## Ca2HfIr4Ge3 (P-4m2)
DFT (r2SCAN) results
wavelength of the dip in R(λ): 500 nm
reflectivity at the dip: 37 %

## rubidium yttrium chloride Rb3YCl6 (No. 15)
hybrid DFT (HSE06) results
computed Eg (direct): 6.41 eV
computed band gap in the presence of spin-orbit coupling: 6.40 eV

## MgFe2O4 (P4122)
r2SCAN+U shifted to the HSE06 gap results
real part of the refractive index at 589 nm with the electric field perpendicular to c: 2.20
index of refraction for c-polarized light (589 nm): 2.19
observed: MgFe2O4 (magnesioferrite, Fd-3m): refractive index = 2.39 (at 589 nm), refractive index = 2.38 (approximate, artificial)

## barium uranium osmium oxide Ba2UOsO8 (No. 2)
hybrid DFT (HSE06) results
computed Eg (direct): 1.81 eV
computed band gap in the presence of spin-orbit coupling: 1.82 eV
computed spin-orbit-corrected direct band-gap energy: 1.82 eV